DFT results

| Formula | Space group | Case | Theory | Remark | Mask's best-focus shift between two pitches [nm] | Thickness giving an optical density (OD) of 3 at a wavelength of 193 nm [nm] | Image contrast of the mask's dense lines [%] | Thin-film refractive index (n) at λ = 193 nm | Film extinction coefficient at 193 nm |
|---|---|---|---|---|---|---|---|---|---|
| Ir2SnSb | P-6m2, hexagonal | gap: HSE06 | an index that was given by hand | with an index that was given by hand | 10.6 | 44 | 92.1 | 1.35 | 2.50 |